Relaxed structures from a DFT study of these cases:
- C on O's site with added H near the interface of amorphous Al2O3 on amorphous InGaZnO4
- C on O's site near the interface of amorphous Al2O3 on amorphous InGaZnO4

They can include metastable forms and reference structures, such as a clean host or a free molecule. Learned potentials proposed many of the starting structures, and made any amorphous part.

A periodic cell (Al52CGa20HIn20O157Zn20, charge +7), relaxed in r2SCAN:
271
Lattice="11 0 0 0 11 0 0 0 25.6374" pbc="T T T"
Ga 5.061 4.705 0.156
Ga 8.377 3.984 0.319
O 0.513 10.026 0.269
In 2.285 3.809 0.497
O 7.488 9.085 0.579
Zn 3.649 0.608 0.678
O 5.708 2.92 0.928
C 6.592 8.422 0.92
In 10.752 6.076 0.999
O 0.985 7.766 1.106
In 9.814 8.956 1.097
O 8.784 5.53 1.198
Zn 8.226 1.03 1.34
O 5.738 7.729 1.264
O 3.86 5.311 1.398
In 2.936 7.12 1.364
O 8.962 2.834 1.63
O 3.002 2.229 1.671
O 0.339 1.083 1.764
Zn 10.871 2.957 1.824
Zn 1.676 9.759 1.837
O 4.956 0.18 2.061
O 3.346 8.963 2.126
O 0.841 4.566 2.155
O 9.033 10.507 2.314
Ga 5.564 1.85 2.391
H 6.016 6.416 2.652
O 9.782 7.478 2.661
O 7.256 1.41 3.078
Ga 10.545 0.273 3.214
Zn 8.538 5.944 3.253
O 6.41 6.018 3.436
Ga 2.859 1.951 3.469
O 1.633 6.771 3.521
O 0.542 9.697 3.46
In 4.386 9.941 3.638
Zn 8.396 2.851 3.761
O 4.674 2.552 3.854
Ga 1.529 4.877 3.873
Ga 0.122 7.846 3.886
O 6.293 9.161 3.971
Zn 5.298 4.556 4.128
O 2.84 0.276 4.181
O 1.6 2.991 4.242
O 9.401 4.394 4.232
In 7.703 10.688 4.273
O 9.957 1.398 4.521
O 3.437 5.009 4.516
Zn 3.234 6.883 4.728
O 6.746 3.612 5.133
O 3.339 8.709 5.127
Zn 1.725 9.908 5.084
O 8.288 6.781 5.236
In 6.451 7.622 5.315
Ga 5.619 2.182 5.533
Zn 0.049 2.955 5.492
O 6.439 0.58 5.706
O 0.969 4.968 5.722
O 0.043 8.007 5.676
O 9.059 10.023 5.666
In 8.626 4.798 6.135
In 2.765 3.933 6.337
O 4.914 6.655 6.266
O 4.075 2.22 6.524
In 9.104 8.17 6.736
O 1.021 10.66 6.723
In 9.982 0.574 6.815
Zn 0.537 6.468 6.842
O 9.616 2.785 6.945
Zn 2.697 0.857 7.107
O 1.377 2.503 7.068
In 3.914 8.266 7.186
O 6.953 8.608 7.374
O 4.19 10.342 7.389
O 9.707 6.157 7.506
Zn 5.623 5.4 7.689
O 1.9 7.655 7.689
In 6.425 10.759 7.654
O 7.383 4.546 7.787
O 3.979 4.415 7.937
Ga 0.944 9.267 7.96
O 8.406 0.422 8.218
O 6.029 1.854 8.499
In 8.004 2.603 8.521
O 10.205 8.913 8.455
Ga 4.378 2.692 8.574
In 0.234 3.121 8.751
O 10.903 1.018 9.065
O 3.317 1.157 9.101
Zn 8.585 5.54 9.092
O 4.239 8.34 9.247
Ga 3.92 10.245 9.334
O 1.98 9.763 9.424
O 5.887 6.112 9.468
O 9.439 3.829 9.619
In 6.341 8.168 9.744
O 5.833 10.369 9.744
Zn 2.249 7.637 9.759
Zn 1.549 0.587 9.983
O 1.696 3.872 9.982
Ga 9.998 7.928 10.082
O 8.287 7.152 10.158
In 9.381 0.219 10.294
O 4.541 3.405 10.385
O 0.469 6.915 10.355
Zn 6.06 1.272 10.547
O 7.931 1.735 10.54
Ga 4.7 5.264 10.583
O 3.177 6.382 10.875
Ga 2.876 2.972 11.19
O 9.696 9.384 11.187
O 2.122 1.367 11.601
In 1.2 5.302 11.588
In 9.117 3.012 11.716
O 3.394 9.417 11.825
Zn 7.478 6.402 12.042
O 5.881 8.502 12.017
Ga 4.203 7.541 12.059
O 10.1 1.011 12.18
O 5.211 1.216 12.247
O 5.388 5.955 12.202
O 10.984 3.602 12.269
O 8.072 4.657 12.398
Zn 4.956 10.351 12.525
O 2.808 4.157 12.563
Ga 0.813 1.277 12.868
Ga 9.771 9.007 12.999
O 8.266 7.844 13.226
O 0.506 8.33 13.293
Ga 2.234 9.196 13.289
Zn 4.278 4.828 13.534
O 3.16 7.461 13.54
O 0.522 5.625 13.558
Ga 5.956 2.004 13.705
O 7.839 2.213 13.681
Ga 6.652 8.494 13.837
O 1.409 10.801 13.842
O 5.849 3.8 14.022
Al 7.675 4.132 14.047
Al 10.995 4.015 14.054
O 6.187 10.236 14.165
O 0.516 2.268 14.382
O 9.505 10.114 14.441
Al 0.604 7.031 14.517
In 9.359 1.224 14.794
O 9.352 3.916 14.813
O 7.335 5.656 15.02
O 2.96 9.306 15.179
O 5.628 7.684 15.278
O 5.316 1.508 15.437
O 4.009 5.737 15.361
O 10.129 7.357 15.406
Al 3.489 7.566 15.355
Al 1.731 10.489 15.591
O 1.838 6.806 15.717
Al 6.183 0.002 15.763
O 2.961 3.405 15.842
Al 5.707 5.776 15.846
O 0.603 4.27 15.91
Al 8.62 6.576 15.886
Al 9.727 9.069 15.865
Al 1.283 2.518 16.101
Al 2.319 5.085 16.09
O 7.884 0.379 16.195
O 8.106 8.33 16.241
O 2.118 0.983 16.358
Al 4.521 2.812 16.429
O 0.302 9.708 16.442
O 10.435 1.997 16.624
Al 9.788 3.767 16.636
O 5.649 4.17 16.811
Al 6.46 8.261 16.907
O 5.479 9.841 16.933
O 8.069 3.019 17.13
O 8.92 5.336 17.114
O 3.781 7.712 17.312
O 6.558 6.446 17.392
Al 7.252 4.518 17.536
Al 8.009 1.372 17.646
Al 4.04 9.342 17.844
O 2.262 5.307 17.875
O 2.583 10.208 17.941
O 4.183 1.979 18.011
O 1.478 2.628 18.085
Al 2.539 1.106 18.171
Al 0.806 9.546 18.17
O 6.524 0.805 18.43
Al 2.603 6.935 18.416
O 10.366 3.78 18.479
Al 10.814 1.956 18.646
O 6.782 8.571 18.672
O 1.19 7.914 18.77
O 0.526 0.178 18.899
O 9.223 1.129 18.862
Al 1.17 4.321 18.881
O 10.107 9.121 18.866
Al 7.209 6.863 19.107
Al 5.319 1.778 19.334
O 7.429 4.796 19.292
O 8.933 6.797 19.342
Al 6.392 10.212 19.345
Al 9.389 5.045 19.38
O 0.207 5.751 19.743
Al 10.53 7.533 19.671
O 4.621 9.386 19.672
Al 9.614 10.6 19.658
O 2.821 0.921 20.021
O 3.513 6.825 19.951
O 7.93 10.364 20.22
O 0.416 2.057 20.432
O 2.198 4.145 20.373
O 6.035 6.513 20.405
O 5.982 2.94 20.514
Al 1.104 0.329 20.63
O 5.441 0.509 20.628
Al 6.199 4.744 20.765
Al 4.887 7.826 20.77
Al 3.726 10.61 20.807
O 2.103 9.665 20.907
O 9.571 4.542 21.056
Al 2.99 5.563 21.073
O 10.368 10.575 21.261
Al 1.524 2.9 21.475
O 10.347 7.423 21.576
Al 0.009 5.621 21.669
Al 6.527 1.745 21.84
O 4.465 4.832 21.806
O 6.369 8.706 21.771
Al 7.724 9.948 21.83
O 1.705 6.447 21.956
Al 1.954 8.244 21.963
O 8.255 2.234 22.321
O 7.154 4.765 22.306
O 3.797 7.966 22.27
O 1.238 0.674 22.452
O 2.959 2.465 22.514
Al 8.771 4.016 22.456
O 0.671 3.964 22.56
O 3.904 10.784 22.637
O 6.829 0.151 22.805
Al 10.963 10.524 22.89
Al 4.227 3.536 22.981
O 8.603 9.088 23.086
O 5.682 2.548 23.232
Al 2.712 0.905 23.314
O 10.014 5.6 23.328
Al 9.544 7.372 23.268
O 0.937 9.04 23.294
Al 6.98 8.333 23.403
Al 5.333 10.6 23.628
Al 6.681 5.59 23.751
Al 8.864 1.676 23.901
O 7.786 6.904 23.864
Al 4.207 7.705 23.965
O 10.21 0.554 24.207
Al 0.049 4.208 24.161
O 9.289 3.452 24.263
O 5.144 6.242 24.335
O 5.546 8.932 24.261
O 3.878 3.79 24.702
O 2.25 0.679 24.983
O 5.032 0.663 24.955
Al 6 2.114 24.962
O 10.242 7.811 24.956
O 2.804 7.929 24.966
Al 1.033 8.445 24.983
O 6.807 4.436 25.073
O 7.671 1.521 25.189
O 1.03 5.283 25.193
O 0.534 2.752 25.363
Al 0.559 0.901 25.544

A periodic cell (Al52CGa20HIn20O157Zn20, charge +7), relaxed in r2SCAN:
271
Lattice="11 0 0 0 11 0 0 0 25.6374" pbc="T T T"
Ga 5.103 4.746 0.103
O 0.337 9.995 0.263
Ga 8.386 3.991 0.383
O 7.717 9.256 0.363
In 2.35 3.817 0.473
Zn 3.628 0.411 0.712
O 5.741 2.994 0.9
Zn 7.366 0.062 1.041
In 10.921 6.156 0.971
In 3.239 7.397 1.129
O 1.232 7.807 1.074
In 9.61 8.992 1.066
O 3.823 5.41 1.238
O 8.97 5.509 1.241
O 3.099 2.139 1.582
O 8.974 2.752 1.584
Zn 10.875 2.959 1.648
O 0.413 1.07 1.746
O 3.414 9.547 1.67
H 6.598 7.521 1.803
Zn 1.539 9.803 1.82
O 5.643 0.267 2.047
O 0.892 4.534 2.134
Ga 5.767 2.057 2.444
C 5.974 6.952 2.511
O 8.874 10.602 2.461
O 9.872 7.561 2.623
O 4.832 7.412 2.814
O 6.441 5.884 2.991
Ga 10.462 0.337 3.124
Zn 8.732 6.001 3.198
Ga 2.912 2.039 3.387
In 4.524 9.99 3.417
Zn 8.77 2.888 3.514
O 0.554 9.802 3.503
O 1.555 6.823 3.571
O 7.146 1.927 3.679
O 4.678 2.724 3.804
Ga 1.504 4.929 3.859
Ga 0.138 7.968 3.909
O 3.066 0.356 4.062
Zn 5.192 4.726 4.127
O 6.349 9.398 4.168
O 1.683 3.019 4.27
O 9.378 4.498 4.3
In 7.74 10.972 4.351
O 10.017 1.461 4.501
O 3.368 5.109 4.517
Zn 3.292 7.008 4.494
O 3.381 8.818 4.987
Zn 1.872 10.126 4.982
O 8.117 6.861 5.179
Ga 5.711 2.329 5.449
Zn 0.065 2.986 5.502
O 6.333 4.101 5.555
In 6.433 7.945 5.567
O 0.924 4.92 5.721
O 10.982 8.027 5.702
O 9.026 10.093 5.74
O 6.607 0.823 5.936
In 8.446 4.885 6.101
O 4.929 6.744 6.239
In 2.784 3.926 6.267
O 4.125 2.232 6.505
In 9.119 8.209 6.719
O 1.066 10.68 6.668
In 9.996 0.594 6.846
Zn 0.486 6.441 6.764
O 9.646 2.753 6.989
Zn 2.73 0.887 7.069
O 1.412 2.503 7.072
In 3.779 8.265 7.092
O 4.193 10.325 7.349
Zn 5.647 5.275 7.479
O 9.639 6.198 7.463
O 7.001 8.689 7.531
O 1.834 7.639 7.663
In 6.417 10.839 7.729
O 3.947 4.432 7.936
O 7.436 4.527 7.893
Ga 0.919 9.277 7.88
O 8.423 0.421 8.301
In 8.022 2.587 8.534
Ga 4.36 2.688 8.515
O 10.2 8.946 8.459
O 6.02 1.879 8.609
In 0.231 3.11 8.712
O 10.919 1.009 9.07
O 3.304 1.147 9.078
Zn 8.65 5.532 9.092
O 4.173 8.323 9.189
O 5.827 6.11 9.31
Ga 3.893 10.236 9.266
O 1.956 9.754 9.378
In 6.305 8.14 9.639
O 9.466 3.811 9.655
Zn 2.224 7.673 9.72
O 5.762 10.353 9.78
Zn 1.557 0.579 9.97
O 1.639 3.856 10.023
Ga 9.977 7.949 10.057
O 8.274 7.138 10.156
In 9.384 0.214 10.286
O 4.486 3.398 10.358
Ga 4.646 5.255 10.4
O 0.456 6.939 10.352
Zn 6.013 1.313 10.553
O 7.911 1.706 10.583
O 3.133 6.368 10.819
Ga 2.852 2.956 11.178
O 9.708 9.389 11.195
O 2.119 1.344 11.612
In 1.192 5.335 11.561
In 9.078 2.992 11.701
O 3.365 9.352 11.843
Zn 7.464 6.399 11.98
Ga 4.186 7.508 12.003
O 5.866 8.427 11.982
O 5.362 5.885 12.072
O 10.146 1.054 12.181
O 5.155 1.194 12.239
O 10.887 3.719 12.277
O 8.072 4.664 12.404
Zn 4.963 10.306 12.447
O 2.785 4.164 12.554
Ga 0.86 1.161 12.921
Ga 9.749 8.967 12.989
O 8.25 7.813 13.202
O 0.486 8.281 13.301
Ga 2.219 9.135 13.306
Zn 4.293 4.849 13.459
O 3.178 7.36 13.511
O 0.554 5.593 13.572
Ga 5.918 1.981 13.682
O 7.799 2.191 13.665
Ga 6.632 8.45 13.818
O 1.408 10.722 13.911
O 5.832 3.794 13.965
Al 7.67 4.106 14.042
Al 10.992 3.996 14.082
O 6.184 10.207 14.092
O 0.605 2.299 14.319
O 9.478 10.091 14.416
Al 0.564 7.002 14.541
In 9.293 1.194 14.812
O 9.339 3.828 14.811
O 7.331 5.617 14.997
O 2.98 9.22 15.125
O 5.616 7.62 15.237
O 4.014 5.67 15.338
Al 3.526 7.495 15.336
O 5.297 1.478 15.405
O 10.086 7.3 15.416
O 1.844 6.76 15.687
Al 1.787 10.397 15.697
Al 6.149 10.949 15.706
O 2.964 3.374 15.848
Al 5.713 5.724 15.844
Al 9.691 9.034 15.837
O 0.59 4.245 15.899
Al 8.567 6.537 15.928
Al 1.29 2.492 16.055
Al 2.312 5.043 16.09
O 7.833 0.333 16.181
O 8.08 8.306 16.224
O 2.139 0.979 16.307
Al 4.507 2.748 16.45
O 0.264 9.64 16.42
O 10.455 1.947 16.562
Al 9.764 3.695 16.644
O 5.657 4.107 16.783
O 5.435 9.769 16.805
Al 6.441 8.244 16.907
O 8.882 5.244 17.094
O 8.054 2.898 17.176
O 3.777 7.649 17.272
O 6.57 6.412 17.358
Al 7.243 4.412 17.558
Al 7.926 1.236 17.7
O 2.531 10.107 17.698
Al 4.036 9.306 17.775
O 2.224 5.264 17.863
O 4.185 1.898 18.007
O 1.475 2.603 18.056
Al 0.759 9.495 18.148
Al 2.489 1.035 18.151
Al 2.582 6.894 18.386
O 6.501 0.629 18.53
O 10.34 3.707 18.462
Al 10.802 1.871 18.566
O 1.154 7.859 18.731
O 6.747 8.53 18.664
O 0.675 0.191 18.77
O 9.254 0.983 18.799
Al 1.152 4.265 18.896
O 10.106 9.109 18.91
Al 7.184 6.816 19.101
O 7.422 4.747 19.291
O 8.924 6.749 19.299
Al 5.303 1.671 19.364
Al 9.366 4.98 19.385
O 4.47 9.381 19.538
O 0.174 5.684 19.737
Al 10.517 7.482 19.678
Al 6.327 10.025 19.651
Al 9.501 10.517 19.743
O 3.485 6.744 19.897
O 2.827 0.851 19.981
O 0.434 2.024 20.346
O 2.168 4.081 20.389
O 6.003 6.45 20.375
O 7.928 10.362 20.418
O 6.001 2.873 20.517
Al 1.121 0.258 20.57
O 5.37 0.466 20.697
Al 4.837 7.785 20.663
Al 6.184 4.696 20.797
Al 3.711 10.543 20.818
O 2.078 9.617 20.875
O 9.537 4.462 21.052
Al 2.971 5.515 21.066
O 10.479 10.566 21.183
O 6.125 8.903 21.293
Al 1.518 2.806 21.511
O 10.313 7.366 21.568
Al 10.989 5.547 21.668
O 4.456 4.783 21.778
Al 6.546 1.672 21.864
O 1.674 6.412 21.932
Al 1.94 8.219 21.975
Al 7.512 9.722 21.952
O 3.78 7.915 22.171
O 7.158 4.819 22.338
O 1.232 0.742 22.383
O 8.236 2.217 22.372
O 2.98 2.431 22.53
O 0.626 3.889 22.547
Al 8.754 4 22.511
O 3.829 10.707 22.655
O 6.783 0.092 22.842
Al 10.95 10.57 22.855
Al 4.259 3.499 22.97
O 5.695 2.502 23.237
O 8.622 9.093 23.153
Al 2.685 0.871 23.332
O 9.96 5.518 23.294
Al 9.56 7.319 23.287
O 0.918 9.082 23.261
Al 5.284 10.574 23.613
Al 6.75 5.721 23.773
Al 4.325 7.737 23.822
Al 8.79 1.645 23.977
O 7.866 6.987 24.028
O 5.664 8.922 24.133
O 10.195 0.573 24.163
Al 0.036 4.137 24.173
O 9.269 3.405 24.322
O 5.16 6.267 24.323
Al 7.406 8.613 24.436
O 3.946 3.745 24.687
O 2.89 8.055 24.783
O 10.361 7.71 24.942
O 2.177 0.559 24.961
O 4.951 0.616 24.967
Al 5.925 2.078 24.979
Al 1.044 8.499 24.962
O 6.879 4.574 25.112
O 1.055 5.227 25.135
O 7.561 1.407 25.213
O 0.578 2.714 25.336
Al 0.514 0.861 25.526

A periodic cell (Al52CGa20HIn20O157Zn20, charge +7), relaxed in HSE06:
271
Lattice="11 0 0 0 11 0 0 0 25.6374" pbc="T T T"
Ga 9.418 2.799 0.179
In 2.165 3.467 0.246
Al 0.932 0.773 0.383
O 1.19 7.426 0.358
O 0.698 10.055 0.381
Zn 3.888 0.801 0.848
O 6.898 8.558 0.847
O 9.102 4.571 0.894
O 3.725 6.345 0.886
Ga 7.203 4.588 1.074
In 10.854 5.915 1.066
O 6.36 2.879 1.274
O 3.647 8.574 1.281
In 8.835 8.671 1.394
C 4.005 7.32 1.584
O 3.219 2.434 1.701
Zn 1.714 8.849 1.715
O 9.62 2.045 1.947
O 1.089 4.512 2.007
Zn 5.606 9.258 2.123
O 1.063 0.918 2.173
O 4.955 0.098 2.397
Ga 5.897 1.711 2.547
Zn 0.314 2.782 2.468
O 9.809 7.111 2.575
O 6.878 5.34 2.682
O 4.714 7.261 2.666
O 9.059 10.17 2.7
Ga 10.612 0.138 3.026
O 1.598 6.846 3.341
O 0.687 9.466 3.303
Ga 2.943 1.971 3.481
Zn 8.543 5.813 3.511
Zn 8.86 2.626 3.63
O 7.303 1.571 3.676
Ga 1.771 4.978 3.715
O 4.77 2.527 3.839
Zn 5.457 4.628 3.816
Ga 0.079 7.757 3.859
O 1.559 3.052 4.09
Zn 3.452 7.058 4.22
O 6.24 9.314 4.164
O 3.584 5.075 4.332
O 9.524 4.267 4.389
In 7.889 10.753 4.38
O 10.1 1.084 4.562
O 2.856 0.524 4.653
Zn 1.657 9.913 4.956
In 4.597 10.469 4.973
O 3.275 8.741 5.101
O 8.13 6.716 5.252
O 6.527 3.971 5.405
Ga 5.706 2.351 5.517
Zn 0.1 3.288 5.558
O 1.186 5.111 5.583
In 6.469 7.811 5.571
O 10.887 7.978 5.615
O 6.269 0.589 5.782
O 8.84 10.014 5.995
In 8.481 4.701 6.182
O 4.952 6.658 6.239
In 2.944 4.139 6.272
O 4.112 2.34 6.495
O 1.004 10.651 6.667
In 10.038 0.631 6.756
Zn 0.518 6.463 6.764
In 9.128 8.105 6.846
Zn 2.501 1.107 6.883
O 9.613 2.788 6.916
O 1.409 2.774 7.024
In 3.74 8.059 7.141
O 4.43 10.115 7.122
O 9.706 6.096 7.45
O 7.048 8.559 7.524
Zn 5.696 5.376 7.651
O 1.778 7.657 7.7
In 6.645 10.748 7.699
O 7.433 4.529 7.949
O 4.02 4.466 7.962
Ga 0.922 9.319 7.963
O 8.526 0.497 8.265
O 6.082 1.859 8.505
Ga 4.417 2.691 8.507
O 10.223 8.902 8.513
In 8.065 2.615 8.603
O 3.337 1.094 8.827
In 0.304 3.146 8.797
O 0.034 1.046 9.026
Ga 3.984 10.259 9.037
Zn 8.688 5.537 9.139
O 4.212 8.367 9.14
O 2.049 9.797 9.341
O 5.86 6.157 9.425
O 5.829 10.366 9.649
O 9.524 3.815 9.658
In 6.3 8.16 9.748
Zn 2.245 7.747 9.841
Zn 1.688 0.604 9.972
O 1.698 3.951 10.029
O 8.315 7.146 10.176
Ga 10.002 7.958 10.16
In 9.501 0.264 10.274
O 4.517 3.419 10.332
Zn 6.111 1.251 10.519
Ga 4.689 5.29 10.528
O 0.489 6.983 10.459
O 7.983 1.728 10.572
O 3.198 6.425 10.855
Ga 2.887 3.064 11.207
O 9.701 9.437 11.214
O 2.17 1.442 11.582
In 1.199 5.356 11.661
In 9.155 3.003 11.768
O 3.361 9.386 11.847
O 5.868 8.527 11.976
O 10.201 1.061 12.081
O 5.415 5.967 12.148
Zn 7.507 6.404 12.052
Ga 4.208 7.547 12.063
O 5.255 1.23 12.203
O 0.001 3.652 12.328
O 8.144 4.675 12.433
Zn 4.896 10.382 12.501
O 2.833 4.239 12.573
Ga 0.851 1.329 12.869
Ga 9.755 9.069 13.028
O 8.267 7.893 13.214
Ga 2.213 9.184 13.294
O 0.47 8.369 13.373
Zn 4.337 4.876 13.523
O 3.158 7.432 13.53
Ga 6.011 2.029 13.646
O 0.478 5.669 13.617
O 7.897 2.222 13.678
Ga 6.656 8.543 13.803
O 1.445 10.838 13.797
O 5.899 3.821 13.986
Al 10.955 4.049 14.108
Al 7.7 4.169 14.07
O 6.199 10.284 14.106
O 0.434 2.266 14.402
O 9.45 10.173 14.463
Al 0.573 7.065 14.588
In 9.34 1.264 14.913
O 9.322 3.914 14.905
O 7.373 5.698 15.036
O 2.967 9.324 15.119
O 5.663 7.718 15.24
O 5.327 1.554 15.349
O 4.05 5.773 15.346
Al 3.525 7.592 15.317
O 10.121 7.384 15.515
Al 1.77 10.541 15.55
Al 6.175 0.05 15.7
O 2.967 3.446 15.739
O 1.872 6.837 15.722
Al 5.745 5.835 15.847
O 0.597 4.299 15.911
Al 9.72 9.122 15.885
Al 2.344 5.101 16.022
Al 8.589 6.62 15.988
Al 1.276 2.574 16.086
O 7.821 0.457 16.26
O 2.106 1.056 16.281
Al 4.535 2.862 16.344
O 8.111 8.391 16.279
O 0.294 9.826 16.358
O 10.413 2.025 16.68
Al 9.738 3.759 16.717
O 5.669 4.224 16.773
O 5.485 9.885 16.826
Al 6.454 8.338 16.903
O 8.901 5.341 17.202
O 3.853 7.769 17.248
O 8.039 3.009 17.293
O 6.601 6.515 17.384
Al 7.212 4.519 17.61
Al 4.062 9.431 17.744
Al 7.886 1.35 17.786
O 4.175 2.007 17.849
O 2.276 5.316 17.79
O 2.592 10.251 17.761
O 1.475 2.7 18.036
Al 2.515 1.139 18.095
Al 0.826 9.708 18.064
Al 2.576 6.973 18.212
O 1.183 7.999 18.449
O 10.32 3.762 18.548
O 6.431 0.774 18.623
Al 10.794 1.942 18.611
O 6.745 8.646 18.688
O 10.124 9.265 18.732
O 0.773 0.361 18.803
Al 1.182 4.348 18.802
O 9.205 0.993 18.899
Al 7.207 6.936 19.115
O 8.963 6.922 19.341
Al 4.957 1.709 19.404
O 7.4 4.885 19.352
Al 9.377 5.135 19.367
Al 10.646 7.621 19.361
O 4.544 9.509 19.545
Al 6.339 10.217 19.548
O 0.209 5.777 19.6
O 3.374 6.827 19.802
Al 9.371 10.461 19.765
O 3.218 1.039 19.892
O 2.221 4.236 20.298
O 5.923 6.604 20.316
O 0.467 2.126 20.429
O 5.718 3.018 20.459
Al 4.698 7.901 20.514
Al 0.998 0.416 20.626
O 7.836 10.09 20.573
O 5.475 0.496 20.815
Al 6.063 4.84 20.768
O 2.027 9.954 20.902
Al 3.735 10.621 20.905
Al 2.968 5.647 21.039
O 9.472 4.864 21.136
O 0.108 7.742 21.075
O 10.424 10.627 21.118
Al 1.478 3.097 21.433
Al 0.023 5.936 21.516
Al 6.308 1.849 21.738
O 4.415 4.945 21.82
O 3.491 8.266 21.828
Al 1.639 8.371 21.79
O 5.756 8.852 21.769
O 8.044 2.233 22.051
Al 7.253 9.628 22.156
Al 8.576 3.912 22.267
O 0.627 4.291 22.34
O 7.049 4.86 22.322
O 1.892 6.447 22.276
O 2.827 2.589 22.525
O 1.114 0.749 22.552
Al 10.841 10.575 22.792
O 3.901 10.977 22.817
O 6.898 0.231 22.98
Al 4.134 3.649 22.996
O 5.526 2.559 23.243
O 10.25 6.303 23.239
Al 4.574 8.408 23.188
Al 2.593 1.034 23.341
O 0.668 9.064 23.285
O 7.971 8.628 23.386
Al 8.382 1.191 23.492
Al 10.782 4.676 23.761
Al 6.561 5.612 23.839
Al 5.352 0.058 23.87
O 9.658 0.141 23.86
O 9.374 3.711 23.854
O 5.459 6.978 23.873
Al 9.077 7.368 23.911
O 3.116 8.261 24.327
O 5.485 9.412 24.379
O 3.462 4.355 24.489
In 2.568 6.262 24.456
O 7.753 6.574 24.744
Al 6.675 8.121 24.742
O 7.933 1.957 25.003
Al 0.477 8.692 24.974
O 2.452 1.035 25.108
Al 6.242 2.568 25.097
O 6.368 4.381 25.051
O 0.885 5.003 25.061
H 3.384 8.487 25.239
O 5.304 1.067 25.263
O 9.826 8.121 25.327
O 0.262 2.351 25.559
